First-principles data

Formula; Symmetry; Method; Remark; Result
orthorhombic WF6 (tungsten fluoride); Pnma, #62; optB88-vdW//rev-vdW-DF2; "not checked against measurements; has imaginary modes"; "Gibbs formation energy at 200 °C under 1 bar F2, from solid W, harmonic phonons -2.524 eV per atom; Gibbs formation energy at 300 °C under 1 bar F2, from solid W, harmonic phonons -2.462 eV per atom; Gibbs formation energy at 400 °C under 1 bar F2, from solid W, harmonic phonons -2.402 eV per atom"
monoclinic RhBr3 (rhodium bromide); C2/m, #12; r2SCAN+rVV10//rev-vdW-DF2; "not checked against measurements; has imaginary modes"; "Gibbs formation energy at 200 °C under 1 bar Br2, from solid Rh, harmonic phonons -0.477 eV per atom; Gibbs formation energy at 300 °C under 1 bar Br2, from solid Rh, harmonic phonons -0.415 eV per atom; Gibbs formation energy at 400 °C under 1 bar Br2, from solid Rh, harmonic phonons -0.353 eV per atom"
C14 HfAl2; -; rev-vdW-DF2; not checked against measurements; "harmonic formation free energy at 200 °C -0.408 eV per atom; harmonic formation free energy at 300 °C -0.402 eV per atom; harmonic formation free energy at 400 °C -0.396 eV per atom"
orthorhombic WI2 (tungsten iodide); Cmce, #64; r2SCAN+rVV10//rev-vdW-DF2; not checked against measurements; "Gibbs formation energy at 200 °C under 1 bar I2, from solid W, harmonic phonons -0.212 eV per atom; Gibbs formation energy at 300 °C under 1 bar I2, from solid W, harmonic phonons -0.158 eV per atom; Gibbs formation energy at 400 °C under 1 bar I2, from solid W, harmonic phonons -0.105 eV per atom"
tetragonal V4Zn5 intermetallic; I4/mmm, #139; optB88-vdW//rev-vdW-DF2; not checked against measurements; "harmonic formation free energy at 200 °C -0.017 eV per atom; harmonic formation free energy at 300 °C -0.011 eV per atom; harmonic formation free energy at 400 °C -0.005 eV per atom"
monoclinic Ti7P4 (titanium phosphide); C2/m, #12; rev-vdW-DF2; not checked against measurements; "ΔG_f(200 °C) in the harmonic approximation, relative to solid Ti and black P -1.142 eV per atom; ΔG_f(300 °C) in the harmonic approximation, relative to solid Ti and black P -1.136 eV per atom; ΔG_f(400 °C) in the harmonic approximation, relative to solid Ti and black P -1.129 eV per atom"
β-Mo8O23; -; optB88-vdW//rev-vdW-DF2; "not checked against measurements; its phonons are doubtful"; "Gibbs formation energy at 200 °C under 1 bar O2, from solid Mo, harmonic phonons -1.827 eV per atom; Gibbs formation energy at 300 °C under 1 bar O2, from solid Mo, harmonic phonons -1.762 eV per atom; Gibbs formation energy at 400 °C under 1 bar O2, from solid Mo, harmonic phonons -1.698 eV per atom"
Ni23B6; Fm-3m; r2SCAN+rVV10//rev-vdW-DF2; not checked against measurements; "harmonic formation free energy at 200 °C -0.185 eV per atom; harmonic formation free energy at 300 °C -0.187 eV per atom; harmonic formation free energy at 400 °C -0.189 eV per atom"
NbI4; Cmc21; rev-vdW-DF2; not checked against measurements; "Gibbs formation energy at 200 °C under 1 bar I2, from solid Nb, harmonic phonons -0.468 eV per atom; Gibbs formation energy at 300 °C under 1 bar I2, from solid Nb, harmonic phonons -0.404 eV per atom; Gibbs formation energy at 400 °C under 1 bar I2, from solid Nb, harmonic phonons -0.342 eV per atom"
gamma-Rh2Zn11; -; r2SCAN+rVV10//rev-vdW-DF2; not checked against measurements; "harmonic formation free energy at 200 °C -0.261 eV per atom; harmonic formation free energy at 300 °C -0.258 eV per atom; harmonic formation free energy at 400 °C -0.256 eV per atom"
rhombohedral B13N2; R-3m, #166; optB88-vdW//rev-vdW-DF2; "not checked against measurements; has imaginary modes; its phonons are doubtful"; "ΔG_f(200 °C) in the harmonic approximation, relative to α-B and N2(g) at 1 bar -0.187 eV per atom; ΔG_f(300 °C) in the harmonic approximation, relative to α-B and N2(g) at 1 bar -0.177 eV per atom; ΔG_f(400 °C) in the harmonic approximation, relative to α-B and N2(g) at 1 bar -0.167 eV per atom"
AlI3; P21/c; r2SCAN+rVV10//rev-vdW-DF2; not checked against measurements; "Gibbs formation energy at 200 °C under 1 bar I2, from solid Al, harmonic phonons -0.756 eV per atom; Gibbs formation energy at 300 °C under 1 bar I2, from solid Al, harmonic phonons -0.702 eV per atom; Gibbs formation energy at 400 °C under 1 bar I2, from solid Al, harmonic phonons -0.649 eV per atom"
monoclinic VCl4 (vanadium chloride); P21/c, #14; rev-vdW-DF2; "not checked against measurements; open d shells are described poorly without a U"; "Gibbs formation energy at 200 °C under 1 bar Cl2, from solid V, harmonic phonons -1.013 eV per atom; Gibbs formation energy at 300 °C under 1 bar Cl2, from solid V, harmonic phonons -0.959 eV per atom; Gibbs formation energy at 400 °C under 1 bar Cl2, from solid V, harmonic phonons -0.906 eV per atom"
MnP-type WP; Pnma; optB88-vdW//rev-vdW-DF2; not checked against measurements; "ΔG_f(200 °C) in the harmonic approximation, relative to solid W and black P -0.330 eV per atom; ΔG_f(300 °C) in the harmonic approximation, relative to solid W and black P -0.327 eV per atom; ΔG_f(400 °C) in the harmonic approximation, relative to solid W and black P -0.324 eV per atom"
CrB-type VB; Cmcm, #63; RPBE//rev-vdW-DF2; not checked against measurements; "harmonic formation free energy at 200 °C -0.815 eV per atom; harmonic formation free energy at 300 °C -0.808 eV per atom; harmonic formation free energy at 400 °C -0.801 eV per atom"